Formula; Symmetry; System; Method; Remark; Result
amorphous phase of In-Ga-Zn-O with 1:3:6 cation stoichiometry; -; "O atom (bonded to 4 Zn; 3.04 Å from the defect) at an O vacancy holding two H (charge +2; as one H on metal and a hydroxyl; the missing O was bonded to 1 In, 1 Ga and 2 Zn; nearest metals Ga at 1.9 Å, Zn at 2.0 Å, Zn at 2.2 Å, In at 3.1 Å and Ga at 3.5 Å)"; DFT (r2SCAN); "not checked against measurements; a learned potential made the glass; without the cell's charged background, about 0.2 eV higher per unit of positive charge; with the core hole its sign may differ"; "initial-state O 1s binding energy relative to the average for oxygen in the defect-free film 0.17 eV; initial-state O 1s core-level binding energy shift relative to the same atom in the defect-free structure 0.20 eV"
amorphous Ga2O3; -; "Ga atom (neighbours O at 1.86, 1.90 and 1.92 Å; H at 1.58 Å; nearest metal Ga at 3.02 Å; 1.58 Å from the defect) at an O vacancy holding one H (charge 0; as H on metal; the missing O was bonded to 3 Ga; nearest metals Ga at 1.9 Å, Ga at 2.0 Å, Ga at 2.4 Å, Ga at 3.4 Å and Ga at 3.6 Å)"; HSE06 on r2SCAN geometries; "a learned potential made the glass; it may ionize in a larger cell; this form is never the stable one in HSE06"; "Ns↑ − Ns↓ in the atom's PAW sphere 0.059 electrons; p component of the local spin magnetization in the PAW sphere 0.032 electrons; atomic d spin population ρd within the PAW radius 0.000 electrons"
thermal ALD of MoSi2 on Si-terminated hexagonal MoSi2(10-11) from MoF5, then SiH4, then H2; -; doses: 10 Pa for 2 s then 100 Pa for 10 s then 100 Pa for 10 s, with 5 s purges; a mean-field microkinetic model on r2SCAN+rVV10//rev-vdW-DF2 (worse than guessing on published processes); "this model missed its lab check; some by-products' volatility is assumed; saturation is unsure, as dense layers rebuild the surface; self-limited growth; the amount may depend on the film's assumed reach"; "net Mo atom uptake per ALD cycle at 300 °C 11 atoms/nm²; net Si atom uptake per ALD cycle at 300 °C 21 atoms/nm²; net Mo atom uptake per ALD cycle at 400 °C 13 atoms/nm²; net Si atom uptake per ALD cycle at 400 °C 25 atoms/nm²"
aqueous reaction Si(NHSiH3)2(NH2)-NH2 + F⁻ (Si–N cleavage, SiN_x cluster model); -; plus 3 explicit H2O, etchant conc. 1 M, proceeding associatively; LC-ωPBE-D3(BJ)/SMD//B3LYP-D4; "this method missed its lab check; ωB97M-V's Si-N barriers are far below those from measured etch rates"; "largest free energy barrier at 25 °C measured from the reactants or any preceding minimum 69.4 kJ/mol; log10 k (Eyring, per bond, k in s⁻¹, 25 °C, 1 M etchant) 0.6"
loss of one H atom from adsorbed CH2C(O)O to the Ru(10-15) surface, leaving CHC(O)O* and H*; -; -; optB88-vdW//rev-vdW-DF2; the same calculation in rev-vdW-DF2 missed its lab check; activation energy (Ea) relative to the adsorbed reactant state 0.75 eV
methylated a-SiO2 representing SiOCH, with surface densities of 2.8 nm⁻² for Si-CH3 and 1.4 nm⁻² for OH; -; "reaction Ru(tmm)(CO)3 → Ru(tmm)(CO)2* + CO (Ru(tmm)(CO)3 = tricarbonyl(trimethylenemethane)ruthenium) at a full inhibitor layer of butyltrihydroxysilane (bound by Si(nBu)(OH)3 → SiC4H11O3* + H*; 2.8 per nm²), less one molecule per cell,, 1.45 nm² slab cell, gas phase at 10 Pa"; transition-state theory on r2SCAN+rVV10; "not checked against measurements; from a constrained structure, not a true saddle; one patch of a glass that a learned potential made; the slab may have a lower form; with estimated vibrations"; "base-10 logarithm of the per-site net rate in s⁻¹ at 150 °C, assuming no competing reactions -16.9; base-10 logarithm of the per-site net rate in s⁻¹ at 250 °C, assuming no competing reactions -13.8; base-10 logarithm of the per-site net rate in s⁻¹ at 350 °C, assuming no competing reactions -11.6"
gaseous ScI2⁻; -; singlet, anion of: scandium diiodide; B2GP-PLYP-D3(BJ)//ωB97X-D3(BJ); -; E(triplet) − E(singlet) 0.19 eV
zircon (ZrSiO4); -; V_{O}, in the q = 0 charge state; DFT (r2SCAN); the vacancy's electrons may be shared out unevenly; "QTAIM charge of a single Si atom 1.4 Å away from the defect centre 1.92 e; QTAIM charge of a single Zr atom 2.1 Å away from the defect centre 2.65 e; QTAIM charge of a single Zr atom 2.3 Å away from the defect centre 2.66 e; mean Bader charge per atom for 2 O atoms lying 2.4 Å from the defect center -1.49 e; mean Bader charge per atom for 2 O atoms lying 2.7 Å from the defect center -1.47 e; mean Bader charge per atom for 4 O atoms lying 2.8 Å from the defect center -1.49 e"
clean Si0.5Ge0.5(001)-(2×1) strained to Si (−2.0%); -; reaction SiH3CH3(g) → SiH2CH3* + H* (dissociative adsorption) at the two atoms of one dimer (bare Ge and bare Ge), 2.36 nm² supercell; transition-state theory on HSE06-D3(BJ)//r2SCAN+rVV10; "r2SCAN+rVV10 missed its lab check on barriers; one random arrangement of the alloy"; "base-10 logarithm of the rate constant (s⁻¹) at 800 °C, with the adsorbed state as the initial state 9.6; base-10 logarithm of the rate constant (s⁻¹) at 1000 °C, with the adsorbed state as the initial state 10.1"
amorphous In-Ga mixed oxide with a molar In-to-Ga ratio of 3:1; -; "Ga atom (bonded to 4 O; 3.39 Å from the defect) at an O vacancy holding one H (charge -1; as H on metal; the missing O was bonded to 2 In and 1 Ga; nearest metals In at 2.0 Å, In at 2.0 Å, In at 3.4 Å, In at 3.4 Å and In at 3.5 Å)"; HSE06 on r2SCAN geometries; "such values missed their lab check; a learned potential made the glass; metals trap two of the electrons, and in HSE06 such forms are almost never as stable as charge +1; the sign means little, as η is near 1"; NQCC C_Q for Ga-71 -10.0 MHz
cyclo[CH2CH2CH2CHCH] adsorbed on Al/Rh-terminated RhAl(110); -; -; detailed balance with unit sticking on optB88-vdW//rev-vdW-DF2; the same calculation in rev-vdW-DF2 missed its lab check on binding energies; "log10(k_des/s⁻¹) at 200 °C 6.0; log10(k_des/s⁻¹) at 300 °C 8.0; log10(k_des/s⁻¹) at 400 °C 9.4"
beta-Si3N4; P63/m; interstitial Ta, charge +1, spin 1, about S6 symmetry, nucleus: N with 3 Si at 1.71 to 1.73 Å, 4.46 Å from the atom with the most spin, mean of 6 alike; hybrid DFT (HSE06); -; "isotropic part of the nitrogen-14 hyperfine tensor 0.53 MHz; b(¹⁴N) in A∥ = a + 2b 0.10 MHz; ¹⁴N NQCC -2.42 MHz; electric field gradient asymmetry parameter 0.05; site spin magnetisation (Voronoi-cell integration) 0.002 electrons; integrated p spin density inside the atomic PAW sphere 0.001 electrons"